First-principles data

- TiCo3Al2 in Cmmm: PBEsol bulk modulus B 187 GPa
- AlGa₂In₂N₅ in No. 8: GFN1-xTB (tight binding) bulk modulus B 89 GPa
- Al₂Au₄Sr₃ in No. 12: PBEsol bulk modulus B 56 GPa
- ordered GaP₀.₆As₀.₄ in No. 44: PBEsol bulk modulus B 78 GPa
- Br₃Ca₃P in No. 221: PET-OMAD-S (machine-learned potential) bulk modulus B 41 GPa
- CdHgZn2Te2Se2 in Pm: GAM bulk modulus B 34 GPa
- hafnium monosilicide in No. 15: PBEsol bulk modulus B 161 GPa
- Co2Pd2Ni5 in C2/m: EAM (force field) bulk modulus B 160 GPa